Simulation summary

Calculations on Mg1 O2 Zn1 (P-3m1, no. 164) with DFT-PBEsol yield a lattice constant a of 3.001 angstrom, a unit cell dimension c of 14.69 angstrom, a mass per unit volume of 5.291 g/cm^3 and a mean nearest-neighbour (NN) spacing of 2.116 angstrom. With DFT-PBE, we obtain for GaAl4P5 (I-4) a lattice constant a of 8.706 angstrom, a unit cell dimension c of 5.506 angstrom, a mass per unit volume of 2.647 g/cm^3 and a mean nearest-neighbour (NN) spacing of 2.383 angstrom. Calculations on Nb2VN3 (Cm) (+2% uniaxial strain along [001]) with DFT-PBE yield a lattice constant a of 7.513 angstrom, a lattice parameter b of 2.892 angstrom, a unit cell dimension c of 5.858 angstrom, a mass per unit volume of 7.461 g/cm^3, a mean nearest-neighbour (NN) spacing of 2.165 angstrom and a shortest bond length from V to its first coordination sphere of 2.155 angstrom. With DFT-PBEsol, we obtain for VW3CN3 (P3m1) a lattice constant a of 2.842 angstrom, a unit cell dimension c of 11.19 angstrom, a mass per unit volume of 13.93 g/cm^3, a mean nearest-neighbour (NN) spacing of 2.146 angstrom, a shortest bond length from W to its first coordination sphere of 2.146 angstrom and a longest W–X distance (X = first-shell neighbor) of 2.190 angstrom. Calculations on HfPtSe4 (P2/m) with PBE+D3(BJ) yield a lattice constant a of 5.894 angstrom, a lattice parameter b of 3.741 angstrom, a unit cell dimension c of 6.100 angstrom, a mass per unit volume of 8.518 g/cm^3, a mean nearest-neighbour (NN) spacing of 2.574 angstrom and a β (conventional cell) of 92.27 degrees. With DFT-PBE, we obtain for Co3 Ni1 Si8 (Pm-3m, no. 221) a lattice constant a of 5.382 angstrom, a mass per unit volume of 4.901 g/cm^3 and a mean nearest-neighbour (NN) spacing of 2.326 angstrom. With DFT-PBE, we obtain for Cr3 Er2 Pd2 (Cmcm, no. 63) a lattice constant a of 4.289 angstrom, a lattice parameter b of 17.82 angstrom and a unit cell dimension c of 6.817 angstrom. Experiment gives LaScO3 (perovskite, Pnma) at ambient pressure a density of 5.786 g/cm³ (from unit-cell volume). With DFT-r2SCAN, we obtain for LaScO3 (P3m1) (at 4 GPa) a lattice constant a of 3.674 angstrom, a unit cell dimension c of 5.758 angstrom, a mass per unit volume of 5.718 g/cm^3, a mean nearest-neighbour (NN) spacing of 2.185 angstrom, a shortest bond length from Sc to its first coordination sphere of 1.995 angstrom and a longest Sc–X distance (X = first-shell neighbor) of 2.135 angstrom. With DFT-PBE, we obtain for CdSnSb2 (P3m1) (at 3 GPa) a lattice constant a of 4.588 angstrom, a unit cell dimension c of 7.435 angstrom, a mass per unit volume of 5.815 g/cm^3, a mean nearest-neighbour (NN) spacing of 2.771 angstrom and an average Sb-site bond length (4 nearest neighbors) of 2.814 angstrom. Measurements on unstrained Li2 O1 (CaF2 type, Fm-3m) find a density of 2.013 g/cm³. Measurements on unstrained Li2 O1 (fluorite, Fm-3m) find a = 4.61 Å. With DFT-r2SCAN, we obtain for Li2 O1 (Fm-3m, no. 225) ((111) in-plane biaxial strain of +1%) a lattice constant a of 4.585 angstrom, a mass per unit volume of 2.059 g/cm^3, a mean nearest-neighbour (NN) spacing of 1.975 angstrom, a shortest bond length from O to its first coordination sphere of 1.975 angstrom, a longest O–X distance (X = first-shell neighbor) of 1.989 angstrom and an ε_zz (z normal to the (111) plane) of -0.634 %. Calculations on Ba2AuGaCl8 (P4mm) with PBE+D3(BJ) yield a lattice constant a of 4.890 angstrom, a unit cell dimension c of 13.59 angstrom, a mass per unit volume of 4.214 g/cm^3 and a mean nearest-neighbour (NN) spacing of 2.670 angstrom. Calculations on Bi1 S3 Sb1 (Immm, no. 71) (at 2 GPa) with r2SCAN+D3(BJ) yield a lattice constant a of 4.349 angstrom, a lattice parameter b of 5.117 angstrom, a unit cell dimension c of 21.06 angstrom, a mass per unit volume of 6.052 g/cm^3, a mean nearest-neighbour (NN) spacing of 2.637 angstrom and a shortest bond length from S to its first coordination sphere of 2.558 angstrom. Calculations on In1 N2 Sc1 (P3m1, no. 156) ((0001) in-plane biaxial strain of +1.5%) with DFT-PBEsol yield a lattice constant a of 3.589 angstrom, a unit cell dimension c of 5.337 angstrom, a mass per unit volume of 5.238 g/cm^3, a mean nearest-neighbour (NN) spacing of 2.118 angstrom, a shortest bond length from N to its first coordination sphere of 2.098 angstrom and a longest N–X distance (X = first-shell neighbor) of 2.186 angstrom. Calculations on HfTi4N5 (R-3m) with DFT-r2SCAN yield a lattice constant a of 3.044 angstrom, a unit cell dimension c of 37.13 angstrom, a mass per unit volume of 7.358 g/cm^3 and a mean nearest-neighbour (NN) spacing of 2.140 angstrom. In experiments on NaCoO2 (R-3m), a = 2.88, c = 15.58 Å (rhombohedral, ABCABC oxygen packing, powder). Calculations on O3-NaCoO2 (R-3m) with DFT-PBEsol yield a lattice constant a of 2.890 angstrom, a unit cell dimension c of 15.38 angstrom, a mass per unit volume of 5.100 g/cm^3, a mean nearest-neighbour (NN) spacing of 2.023 angstrom, a shortest bond length from Co to its first coordination sphere of 1.925 angstrom and a longest Co–X distance (X = first-shell neighbor) of 1.925 angstrom. With DFT-PBE, we obtain for HfZrTiN3 (P3m1) (+0.75% biaxial strain in the (0001) plane) a lattice constant a of 3.192 angstrom, a unit cell dimension c of 7.665 angstrom, a mass per unit volume of 8.828 g/cm^3, a mean nearest-neighbour (NN) spacing of 2.219 angstrom, a shortest bond length from Zr to its first coordination sphere of 2.268 angstrom and a longest Zr–X distance (X = first-shell neighbor) of 2.316 angstrom.